Compound, Case, Theory, Remark, Result
bare (0001)-oriented Ru, "band of the W-Cl stretch of Cl bonded to Ru and W (mixed with the Ru-Cl stretch of Cl bonded to Ru and W; one mode per cell) at the reacting site after the step WCl5 → WCl4* + Cl*, computational cell 1.0 nm² in area", r2SCAN+rVV10, "other bonds also changed, which the equation doesn't show; the product may have lower forms", avg. bond length (stretching bonds) 2.371 Å; axial component of the bond's Cartesian interatomic force constant 8.0 eV/Å²
hydroxylated (101) face of α-cristobalite SiO2 with 4.9 OH nm⁻² present as single silanols, "band of the O-H stretch of weakly hydrogen-bonded OH bonded to Si (the lower in wavenumber of 2 such; 2 modes per cell) at the reacting site before the step O-H* + HfCl4 → O-HfCl3* + HCl, computational cell 1.6 nm² in area", r2SCAN+rVV10, -, avg. bond length (stretching bonds) 0.968 Å; axial component of the bond's Cartesian interatomic force constant 47.1 eV/Å²; HB length (H...O) 2.30 Å
amorphous Al2O3 with 7.2 OH per nm², "band of the Hf-Cl stretch of Cl bonded to Hf (one mode per cell) at the reacting site after the step O-H* + HfCl4 → O-HfCl3* + HCl, 1.1 nm² cell", DFT-PBEsol, "one small patch, and a learned potential made the glass; other bonds also changed, which the equation doesn't show; the product may have lower forms", avg. bond length (stretching bonds) 2.355 Å
(2×1)-reconstructed Si(100) surface with each dimer atom capped by a single H, "band of the antisymmetric Si-O stretch of O bonded to C and Si (mixed with the O-C stretch of CH3 bonded to O; one mode per cell) at the reacting site after the step Si-H* + SiPh(OMe)3 → Si-SiPh(OMe)2* + MeOH, computational cell 1.2 nm² in area", r2SCAN+rVV10, the product may have lower forms, avg. bond length (stretching bonds) 1.642 Å; axial component of the bond's Cartesian interatomic force constant 24.1 eV/Å²; share of the assigned vibration in the band 73 %